First-principles data

SiO2-covered Si(001) (model #2), Si atom (bonded to 1 O at 1.64 Å and 3 Si at 2.44 to 2.48 Å; 1.4 Å from the defect's centre; 1.3 Å into the Si from the interface) at an O vacancy (charge 0; 0.9 Å into the Si from the interface) in a stack | HSE06 ΔSCF (remark: atoms' shifts narrowly missed their lab check; one small model of the interface; the frozen core made Si's shifts 12% too large in test molecules) | ΔEB(Si 2p) relative to the same atom in the defect-free system -0.51 eV